According to r2SCAN meta-GGA, LiPtAl2 (space group Fm-3m) has a phonon-limited resistivity at room temperature along the most conductive direction (r2SCAN) of 6.30 μΩ·cm, a r2SCAN electrical resistivity anisotropy ratio (max/min) of 1, a phonon-limited resistivity at 77 K from the Ziman formula (r2SCAN) of 0.78 μΩ·cm, a phonon-limited temperature coefficient of resistivity α (r2SCAN, 300 K) of 0.40 % per K, a r2SCAN Drude scattering time τ at room temperature of 15.2 fs and a r2SCAN plasma frequency of 7.15 eV. At the r²SCAN+rVV10 level, KNbO2F2 (space group Cmc21) shows a magnetization M of 0.00 Bohr magnetons per atom. According to r2SCAN meta-GGA, LaIrC (space group P213) has a ΔH_f of -0.32 eV per atom. At the r2SCAN meta-GGA level, thiogallate-type cadmium aluminum selenide shows a theoretical E_P at the smallest direct gap of 9.87 eV. According to r²SCAN+rVV10, CaMn2As2 (space group P-3m1) has an electron effective mass for density of states calculations of 2.98 m0, a minimum directional electron effective mass of 0.98 m0, an electron effective mass in the heaviest direction of 1.10 m0, a vertical energy gap from the conduction band edge to the next band up of 1.05 eV, a hole density-of-states effective mass of 0.87 m0 and a hole effective mass in the lightest direction of 0.34 m0. At the r²SCAN+rVV10, from the Fermi surface level, Hf5AlPb2 (space group I4/mcm) shows an average plasma frequency ω_p of 2.38 eV. At the r2SCAN meta-GGA level, Tl2Te3 (space group Pnma) shows a clamped-ion dielectric permittivity ε(∞) of 16.61, a frequency of the softest optical mode at the Brillouin-zone center of 11 cm-1 and a maximum zone-center phonon frequency with LO-TO splitting of 155 cm-1. At the HSE06+D3 level, Cd2SeBr2 (space group P-3m1) shows a magnetization M of 0.00 Bohr magnetons per atom. According to r2SCAN meta-GGA, Cd3BeTe4 (space group P-43m) has a crystallographic density D_x of 5.61 g cm⁻³, an energy above the convex hull of competing phases of 32 meV/atom and a cohesive energy per atom of 2.52 eV per atom. According to r²SCAN+rVV10, Na2(NO3)(OH) (space group P1) has an average volume per atom of 12.4 Å3/atom. At the r²SCAN+rVV10 level, Hg2Cd (space group I4/mmm) shows a magnetization M of 0.00 Bohr magnetons per atom. At the r2SCAN meta-GGA level, Li2HfP2 (space group P-3m1) shows a crystallographic density D_x of 5.04 g cm⁻³, an energy above the convex hull of competing phases of -41 meV/atom, a cohesive energy per atom of 4.33 eV per atom and an electronic DOS g(E_F) of 0.02 per eV per atom. At the r2SCAN meta-GGA level, YNiGe3 (space group Cmmm) shows a ΔH_f of -0.61 eV per atom. According to DFT (PBEsol), Pb3Bi (space group Cmcm) has a logarithmically averaged phonon energy ħω_log of 4.5 meV, a λ_L (clean limit) of 48 nm, a clean-limit coherence length of 93 nm, a spread of SC gap Δ(k) over the FS of 33 % and a λ × mean-squared phonon energy of 42 meV². At the r2SCAN meta-GGA level, NaMgVO4 (space group Cmcm) (temperature: 300) shows a κ_L along the highest-κ direction at room temperature (r2SCAN, BTE) of 3.31 W/(m K), a lattice contribution to the thermal conductivity at room temperature (directional average, single isotope per element, r2SCAN + BTE) of 2.94 W/(m K), a four-phonon scattering fraction for heat-carrying modes at room temperature from the Boltzmann transport equation with r2SCAN of 19 %, a phonon mean free path at which the normalized cumulative κ_L reaches 0.5 (BTE with r2SCAN, T = 300 K) of 4.1 nm, a lattice thermal conductivity along the a axis at room temperature from the Boltzmann transport equation with r2SCAN of 2.86 W/(m K) and a lattice contribution to the thermal conductivity along b at room temperature (Boltzmann transport, r2SCAN meta-GGA) of 2.62 W/(m K). According to r2SCAN meta-GGA, Li2CaGe (space group Fm-3m) has an average volume per atom of 17.9 Å3/atom.